With r2SCAN+rVV10, we obtain for HfO2 (monoclinic, P21/c) (in-plane lattice fixed to the polar phase's (101) plane at -2% biaxial strain, most stable orientation of this phase) (remark: the monoclinic phase is strongly distorted) a Bader charge of Hf (average) of 2.73 e and a Bader charge of O (average) of -1.37 e.